- α-cristobalite SiO2(101) surface with 4.9 single silanol groups per nm², N atom (in C4H11GaN2; bonded to 2 C and Ga; accepting an H bond from O; one of 2 alike) of the adsorbed product of the step O-Ga(NMe2)2* + H → O-Ga(NMe2)(NMeCH2)* + H2 (earlier: Ga(NMe2)3 monomer binds at O-H and loses NMe2 as HNMe2), at a coverage of 0.61/nm²: r²SCAN+rVV10 (remark: the product may have lower forms) minimum bond distance r_min(N–C) 1.46 angstrom, length of the longest nitrogen–carbon bond 1.47 angstrom, d_N-Ga 1.87 angstrom, H···acceptor distance of the hydrogen bond accepted from O 1.65 angstrom, height along the surface normal, measured from the adsorbate-free slab's topmost heavy atom 1.5 angstrom
- (2×1)-reconstructed Si0.5Ge0.5(100) with each dimer atom capped by a single Cl, N atom (in C8H24HfN4; bonded to 2 C and Hf, and to Si of the surface) of reacted Hf(NMe2)4 (turned into C8H24ClHfN4 (with Cl from the slab, on Si)), at a coverage of 0.82/nm²: r²SCAN+rVV10 (remark: one random arrangement of the alloy; other products may be lower) minimum bond distance r_min(N–C) 1.48 angstrom, length of the longest nitrogen–carbon bond 1.49 angstrom, d_N-Hf 2.54 angstrom, interatomic distance of the N-Si bond (adsorbate to substrate) 1.82 angstrom, height along the surface normal, measured from the adsorbate-free slab's topmost heavy atom -0.4 angstrom
- Ir(111), with a quarter layer of O in fcc hollows (2×2), N atom (bonded to 2 C and Si) of intact adsorbed SiH3(NEt2), coverage 0.98 per nm²: r²SCAN+rVV10 (remark: at best metastable, as a reacted form is lower) minimum bond distance r_min(N–C) 1.39 angstrom, length of the longest nitrogen–carbon bond 1.47 angstrom, d_N-Si 1.75 angstrom, height along the surface normal, measured from the adsorbate-free slab's topmost heavy atom 2.5 angstrom
- pristine NiSi(010) in the Pnma setting with b as the smallest lattice parameter, N atom (bonded to 2 C and Ta, and to Ni of the surface) of intact adsorbed Ta(NtBu)(NEt2)3, at a coverage of 0.44/nm²: r²SCAN+rVV10 (remark: the thin slab distorts; the surface is metastable, as it has a lower form) minimum bond distance r_min(N–C) 1.48 angstrom, length of the longest nitrogen–carbon bond 1.50 angstrom, d_N-Ta 2.08 angstrom, interatomic distance of the N-Ni bond (adsorbate to substrate) 2.10 angstrom, height along the surface normal, measured from the adsorbate-free slab's topmost heavy atom 2.7 angstrom
- bare Cu(111), N atom (bonded to 2 C and As; one of 2 alike) of intact adsorbed As(NMe2)3, coverage 1.14 per nm²: r²SCAN+rVV10 minimum bond distance r_min(N–C) 1.44 angstrom, length of the longest nitrogen–carbon bond 1.45 angstrom, d_N-As 1.83 angstrom, height along the surface normal, measured from the adsorbate-free slab's topmost heavy atom 3.6 angstrom
- bare anatase TiO2(101), N atom (bonded to 2 C and Si) of intact adsorbed SiH3(NiPr2), coverage 0.86 per nm²: r²SCAN+rVV10 minimum bond distance r_min(N–C) 1.47 angstrom, length of the longest nitrogen–carbon bond 1.48 angstrom, d_N-Si 1.70 angstrom, height along the surface normal, measured from the adsorbate-free slab's topmost heavy atom 3.3 angstrom
- amorphous InGaZnO4 with 6.9 OH groups/nm², N atom (in C4H12HfN2; bonded to 2 C and Hf, and to Ga of the surface) of the adsorbed product of the step O-H* + O-Hf(NMe2)3* → (O)2Hf(NMe2)2* + HNMe2 (earlier: Hf(NMe2)4 binds at O-H and loses NMe2 as HNMe2), at a coverage of 0.86/nm²: r²SCAN+rVV10 (remark: one small patch, and a learned potential made the glass; the surface is metastable, as it has a lower form; the product may have lower forms) minimum bond distance r_min(N–C) 1.47 angstrom, length of the longest nitrogen–carbon bond 1.48 angstrom, d_N-Hf 2.75 angstrom, interatomic distance of the N-Ga bond (adsorbate to substrate) 1.91 angstrom, height along the surface normal, measured from the adsorbate-free slab's topmost heavy atom 0.1 angstrom
- hydroxylated monoclinic HfO2(001) surface (7.6 bridging OH/nm²), N atom (bonded to 2 C and Hf; one of 2 alike) of intact adsorbed HfCp(NMe2)3, at a coverage of 0.95/nm²: r²SCAN+rVV10 (remark: partly dissociated, with a bond stretched by over 18%; at best metastable, as a reacted form is lower) minimum bond distance r_min(N–C) 1.44 angstrom, length of the longest nitrogen–carbon bond 1.46 angstrom, d_N-Hf 2.05 angstrom, height along the surface normal, measured from the adsorbate-free slab's topmost heavy atom 3.2 angstrom
- clean AlN(10-10) surface, N atom (bonded to 2 C and Hf) of intact adsorbed Hf(NMe2)4, at a coverage of 0.59/nm²: r²SCAN+rVV10 (remark: partly dissociated, with a bond stretched by over 18%) minimum bond distance r_min(N–C) 1.44 angstrom, length of the longest nitrogen–carbon bond 1.45 angstrom, d_N-Hf 2.04 angstrom, height along the surface normal, measured from the adsorbate-free slab's topmost heavy atom 3.8 angstrom
- bare diamond(100), with symmetric dimers (2×1), N atom (bonded to 2 C) of intact adsorbed pyridine, at a coverage of 0.99/nm²: r²SCAN+rVV10 minimum bond distance r_min(N–C) 1.27 angstrom, length of the longest nitrogen–carbon bond 1.45 angstrom, height along the surface normal, measured from the adsorbate-free slab's topmost heavy atom 2.6 angstrom
- bare wurtzite ZnO(10-10), N atom (in C4H13N2Si; bonded to 2 C and Si) of the adsorbed product of the step SiH(NMe2)3 → SiH(NMe2)2* + NMe2*, coverage 0.75 per nm²: r²SCAN+rVV10 (remark: the product may have lower forms) minimum bond distance r_min(N–C) 1.45 angstrom, length of the longest nitrogen–carbon bond 1.46 angstrom, d_N-Si 1.70 angstrom, height along the surface normal, measured from the adsorbate-free slab's topmost heavy atom 2.6 angstrom
- bare (110)-oriented molybdenum surface, N atom (bonded to 2 C and Mo) of intact adsorbed Mo(NMe2)4, at a coverage of 0.89/nm²: r²SCAN+rVV10 (remark: partly dissociated, with a bond stretched by over 18%) minimum bond distance r_min(N–C) 1.43 angstrom, length of the longest nitrogen–carbon bond 1.45 angstrom, d_N-Mo 1.99 angstrom, height along the surface normal, measured from the adsorbate-free slab's topmost heavy atom 3.5 angstrom